OH-terminated α-cristobalite SiO2(101) with 4.9 single Si-OH groups per nm², band of the rock of CH2 bonded to C and Mo (one mode per cell) at the reacting site after the step O-MoCl4* + AlEt3 → O-MoEtCl3* + AlEt2Cl (earlier: MoCl5 binds at O-H and loses Cl as HCl), cell area 1.6 nm² by DFT (PBEsol) (remark: not checked against measurements; another conformer than in r2SCAN+rVV10; the product may have lower forms) → IR intensity per cell with the field normal to the surface 0.1 km/mol